Ge dangling bond (backed by two Ge and one Si) with added OH near the interface of SiO2 on relaxed Si0.25Ge0.75(001), 0.5 Å from interface 2 on the Si0.25Ge0.75 side | r2SCAN meta-GGA (remark: one site in one model; the site was built around H, so may be tight; a lower structure may be missing; not checked against measurements) | Eb (positive if bound) relative to an isolated OH radical at fixed charge 0: 3.85 eV | OH dissociation energy to the free OH radical, Fermi level at the valence-band edge of Si0.25Ge0.75: 3.65 eV | energy released on binding a free OH radical, Fermi level at the middle of the Si0.25Ge0.75 band gap: 3.41 eV | binding energy (positive if bound) relative to a free OH radical, Fermi level at the CBM of Si0.25Ge0.75: 3.17 eV